r2SCAN gives NdCd$_3$P$_3$ (P6$_3$/mmc, #194) a volume per atom of 24 Å^3/atom.

HSE06+D3 predicts that MgAs$_2$Cl$_2$ (R-3m, #166) has a volume per atom of 23 Å^3/atom.